First-principles data

Calculations on ScZrAl2 [Pmma] with DFT (r2SCAN) yield a ρ × λ (worst axis) of 18.0 ×10⁻¹⁶ Ω m² and a degree of spin polarization of the current of -9 %.